First-principles data

Within r²SCAN, orthorhombic Ba2Hf2Ge3O12 in P2_12_12_1, #19 (temperature: 300) is found to have a lattice thermal conductivity in r2SCAN at 300 K in the best direction of 0.98 W/(m K), a mean lattice thermal conductivity with one isotope of each element at 300 K by the Boltzmann equation in r2SCAN of 0.98 W/(m K), a share of the heat-carrying phonons' scattering that is by four-phonon collisions at 300 K by the Boltzmann equation in r2SCAN of 11.8 %, a free path beyond which half of the heat is carried at 300 K by the Boltzmann equation in r2SCAN of 15.7 nm, a lattice thermal conductivity along a at 300 K by the Boltzmann equation in r2SCAN of 0.96 W/(m K) and a lattice thermal conductivity along b at 300 K by the Boltzmann equation in r2SCAN of 0.98 W/(m K). Within r²SCAN, triclinic TlLa2NbMo2O12 in P-1, #2 (temperature: 300) is found to have a lattice thermal conductivity in r2SCAN at 300 K in the best direction of 1.14 W/(m K), a mean lattice thermal conductivity with one isotope of each element at 300 K by the Boltzmann equation in r2SCAN of 0.95 W/(m K), a share of the heat-carrying phonons' scattering that is by four-phonon collisions at 300 K by the Boltzmann equation in r2SCAN of 22.5 %, a free path beyond which half of the heat is carried at 300 K by the Boltzmann equation in r2SCAN of 2.6 nm, a lattice thermal conductivity along a at 300 K by the Boltzmann equation in r2SCAN of 1.13 W/(m K) and a lattice thermal conductivity along b at 300 K by the Boltzmann equation in r2SCAN of 1.07 W/(m K). Within r²SCAN, monoclinic calcium chromium rhenium oxide (Ca2CrRe2O12) in C2/c, #15 (temperature: 300) is found to have a lattice thermal conductivity in r2SCAN at 300 K in the best direction of 1.15 W/(m K), a mean lattice thermal conductivity with one isotope of each element at 300 K by the Boltzmann equation in r2SCAN of 1.08 W/(m K), a share of the heat-carrying phonons' scattering that is by four-phonon collisions at 300 K by the Boltzmann equation in r2SCAN of 9.6 %, a free path beyond which half of the heat is carried at 300 K by the Boltzmann equation in r2SCAN of 10.4 nm, a lattice thermal conductivity along a at 300 K by the Boltzmann equation in r2SCAN of 1.06 W/(m K) and a lattice thermal conductivity along b at 300 K by the Boltzmann equation in r2SCAN of 1.03 W/(m K). Within r²SCAN, triclinic Tl2Ba2Bi2Mg11F34 in P-1, #2 (temperature: 300) is found to have a lattice thermal conductivity in r2SCAN at 300 K in the best direction of 1.31 W/(m K), a mean lattice thermal conductivity with one isotope of each element at 300 K by the Boltzmann equation in r2SCAN of 1.23 W/(m K), a share of the heat-carrying phonons' scattering that is by four-phonon collisions at 300 K by the Boltzmann equation in r2SCAN of 12.7 %, a free path beyond which half of the heat is carried at 300 K by the Boltzmann equation in r2SCAN of 14.5 nm, a lattice thermal conductivity along a at 300 K by the Boltzmann equation in r2SCAN of 1.21 W/(m K) and a lattice thermal conductivity along b at 300 K by the Boltzmann equation in r2SCAN of 1.29 W/(m K). LaMg2VN4 in P3121 (temperature: 300) was studied in r²SCAN, where its lattice thermal conductivity in r2SCAN at 300 K in the best direction equals 3.21 W/(m K), its mean lattice thermal conductivity with one isotope of each element at 300 K by the Boltzmann equation in r2SCAN equals 3.22 W/(m K), its share of the heat-carrying phonons' scattering that is by four-phonon collisions at 300 K by the Boltzmann equation in r2SCAN equals 7.9 %, its free path beyond which half of the heat is carried at 300 K by the Boltzmann equation in r2SCAN equals 46.7 nm, its lattice thermal conductivity along a at 300 K by the Boltzmann equation in r2SCAN equals 3.20 W/(m K) and its lattice thermal conductivity along b at 300 K by the Boltzmann equation in r2SCAN equals 3.20 W/(m K). Within r²SCAN, monoclinic calcium molybdenum rhenium oxide (Ca2MoRe2O12) in C2/c, #15 (temperature: 300) is found to have a lattice thermal conductivity in r2SCAN at 300 K in the best direction of 1.38 W/(m K), a mean lattice thermal conductivity with one isotope of each element at 300 K by the Boltzmann equation in r2SCAN of 1.27 W/(m K), a share of the heat-carrying phonons' scattering that is by four-phonon collisions at 300 K by the Boltzmann equation in r2SCAN of 8.9 %, a free path beyond which half of the heat is carried at 300 K by the Boltzmann equation in r2SCAN of 13.4 nm, a lattice thermal conductivity along a at 300 K by the Boltzmann equation in r2SCAN of 1.15 W/(m K) and a lattice thermal conductivity along b at 300 K by the Boltzmann equation in r2SCAN of 1.38 W/(m K). monoclinic thallium tantalum oxide (TlTaO3) in P2_1/c, #14 (temperature: 300) was studied in r²SCAN, where its lattice thermal conductivity in r2SCAN at 300 K in the best direction equals 0.88 W/(m K), its mean lattice thermal conductivity with one isotope of each element at 300 K by the Boltzmann equation in r2SCAN equals 0.71 W/(m K), its share of the heat-carrying phonons' scattering that is by four-phonon collisions at 300 K by the Boltzmann equation in r2SCAN equals 10.0 %, its free path beyond which half of the heat is carried at 300 K by the Boltzmann equation in r2SCAN equals 1.0 nm, its lattice thermal conductivity along a at 300 K by the Boltzmann equation in r2SCAN equals 0.53 W/(m K) and its lattice thermal conductivity along b at 300 K by the Boltzmann equation in r2SCAN equals 0.73 W/(m K). Tl2AgAl3Si3O12 in Cc was studied in r²SCAN, where its lattice thermal conductivity in r2SCAN at 300 K in the best direction equals 1.30 W/(m K). triclinic BaPbHf2(BO3)4 in P-1, #2 was studied in r²SCAN, where its lattice thermal conductivity in r2SCAN at 300 K in the best direction equals 1.78 W/(m K). Within r²SCAN, LaMg2NbN4 in Pmn21 is found to have a lattice thermal conductivity in r2SCAN at 300 K in the best direction of 11.91 W/(m K). trigonal barium magnesium tungsten nitride (BaMg2WN4) in P3_121, #152 (temperature: 300) was studied in r²SCAN, where its lattice thermal conductivity in r2SCAN at 300 K in the best direction equals 8.16 W/(m K), its mean lattice thermal conductivity with one isotope of each element at 300 K by the Boltzmann equation in r2SCAN equals 8.01 W/(m K), its share of the heat-carrying phonons' scattering that is by four-phonon collisions at 300 K by the Boltzmann equation in r2SCAN equals 2.5 %, its free path beyond which half of the heat is carried at 300 K by the Boltzmann equation in r2SCAN equals 104.0 nm, its lattice thermal conductivity along a at 300 K by the Boltzmann equation in r2SCAN equals 7.84 W/(m K) and its lattice thermal conductivity along b at 300 K by the Boltzmann equation in r2SCAN equals 7.84 W/(m K).